Simulation summary

Task: estimate the DFT (PBEsol) result for tetragonal ordered In0.5Al0.5N [P-4m2, No. 115].
Answer: lattice parameter a 3.293 angstrom, unit cell dimension c 4.698 angstrom, density ρ 5.535 g/cm3, mean distance to the closest neighbouring atom 1.975 angstrom, minimum first-shell distance around In 2.135 angstrom and longest In–neighbour distance in the first coordination sphere 2.135 angstrom

Q: What does GFN1-xTB (tight binding) give for rhombohedral ordered Sn0.2Ge0.8 [R3m, No. 160] (at 3 GPa)?
A: The V/N is 24.8 Å³/atom.

Task: estimate the r2SCAN+SOC result for cubic IrNbTaV [F-43m, No. 216].
Answer: V/N 15.6 Å³/atom

Q: What does hybrid DFT (HSE06) give for CdGePAs [I212121]?
A: The calculated Eg (direct) is 1.087 eV.